Calculated properties

pair of neutral Cs and Pb atoms in vacuum, positive sign corresponds to δ+ on Pb, lowest electronic state obtained by scalar-relativistic r2SCAN => dipole moment (0.4 Å apart) -3.17 D, dipole moment (0.45 Å apart) -3.72 D, dipole moment (0.5 Å apart) -3.07 D, dipole moment (0.6 Å apart) -1.65 D, dipole moment (0.7 Å apart) -0.05 D, dipole moment (0.8 Å apart) 1.26 D
gaseous TeMe(tBu) by PBE0-D3(BJ) => dipole moment 1.52 D, HOMO energy -5.62 eV, theoretical HOMO-LUMO gap 5.12 eV, zero-point energy 414.5 kJ/mol, standard entropy at 298 K 394 J/(mol K), harmonic wavenumber of the strongest infrared band 1180 cm-1
pair of neutral Zr and Au atoms in vacuum, positive sign corresponds to δ+ on Au, lowest electronic state obtained by scalar-relativistic r2SCAN => dipole moment (0.35 Å apart) -1.09 D, dipole moment (0.4 Å apart) -5.33 D, dipole moment (0.45 Å apart) -1.87 D, dipole moment (0.5 Å apart) -2.03 D, dipole moment (0.6 Å apart) -2.96 D, dipole moment (0.7 Å apart) -6.23 D
an isolated pair of neutral Ne and Cs atoms, lowest electronic state found, positive if the Cs end is positive by scalar-relativistic r2SCAN => dipole moment (0.6 Å apart) 1.82 D, dipole moment (0.7 Å apart) 4.59 D, dipole moment (0.8 Å apart) 3.46 D, dipole moment (0.9 Å apart) 3.11 D, dipole moment (1 Å apart) 2.80 D, dipole moment (1.1 Å apart) 2.34 D
gaseous S(O)H, name: hydridooxosulfur by ωB97M-V without VV10//ωB97X-D3(BJ) => dipole moment 2.32 D
gaseous NiO, name: nickel monoxide by ωB97M-V without VV10//ωB97X-D3(BJ) => dipole moment 5.15 D
pair of neutral Zn and Ir atoms in vacuum, positive sign corresponds to δ+ on Ir, lowest electronic state obtained by scalar-relativistic r2SCAN => dipole moment (0.8 Å apart) 2.11 D, dipole moment (0.9 Å apart) 1.96 D, dipole moment (1 Å apart) 1.69 D, dipole moment (1.1 Å apart) 1.40 D, dipole moment (1.2 Å apart) 1.20 D, dipole moment (1.3 Å apart) 1.00 D
gaseous IrCp(CO)(CNMe), CNMe: methyl isocyanide by PBE0-D3(BJ) => dipole moment 3.09 D, HOMO energy -5.46 eV, theoretical HOMO-LUMO gap 5.05 eV, zero-point energy 370.4 kJ/mol, standard entropy at 298 K 461 J/(mol K), harmonic wavenumber of the strongest infrared band 2164 cm-1
gaseous CoCl(NH2), name: amidochlorocobalt by ωB97M-V without VV10//ωB97X-D3(BJ) => dipole moment 3.30 D
gaseous Si(GeH3)(OMe)3, name: (germyl)trimethoxysilane by ωB97M-V without VV10//ωB97X-D3(BJ) => dipole moment 1.58 D
gaseous TiCl(NMe2), name: chloro(dimethylamido)titanium by ωB97M-V without VV10//ωB97X-D3(BJ) => dipole moment 4.49 D
pair of neutral Ge and Pb atoms in vacuum, positive sign corresponds to δ+ on Pb, lowest electronic state obtained by scalar-relativistic r2SCAN => dipole moment (0.35 Å apart) -2.39 D, dipole moment (0.4 Å apart) -3.69 D, dipole moment (0.45 Å apart) -1.97 D, dipole moment (0.5 Å apart) 2.13 D, dipole moment (0.6 Å apart) 1.25 D, dipole moment (0.7 Å apart) 0.50 D
gaseous TaCl3(OMe), name: trichloro(methoxo)tantalum by ωB97M-V without VV10//ωB97X-D3(BJ) => dipole moment 3.75 D
gaseous Hf(NMe2)(OMe), name: (dimethylamido)(methoxo)hafnium by ωB97M-V without VV10//ωB97X-D3(BJ) => dipole moment 1.51 D
pair of neutral Ar and V atoms in vacuum, positive sign corresponds to δ+ on V, lowest electronic state obtained by scalar-relativistic r2SCAN => dipole moment (1.8 Å apart) -1.25 D, dipole moment (2 Å apart) -1.72 D, dipole moment (2.2 Å apart) -1.91 D, dipole moment (2.4 Å apart) -1.87 D, dipole moment (2.6 Å apart) -1.65 D, dipole moment (2.8 Å apart) -1.36 D
gaseous P(tBu), name: (tert-butyl)phosphorus by ωB97M-V without VV10//ωB97X-D3(BJ) => dipole moment 1.45 D